Calculated properties

Q: What does r2SCAN+SOC give for Pd$_{4}$BiP in Cm, monoclinic (remark: doubtful: it includes the strain energy of another functional's geometry)?
A: The energy of mixing from Pd2P and Pd2Bi in the Cmc21 structure is 5.067 meV/atom.

Q: What does AM05 give for Pd$_{8}$Bi$_{3}$P in Cm, monoclinic (remark: doubtful: it includes the strain energy of another functional's geometry)?
A: The energy of mixing from Pd2P and Pd2Bi in the Cmc21 structure is -20.60 meV/atom.

Task: estimate the r2SCAN meta-GGA result for Pd8BiP3 in Cm (remark: doubtful: the cell and its end members may not have kept one structure).
Answer: energy of mixing from Pd2P and Pd2Bi in the Cmc21 structure -25.04 meV/atom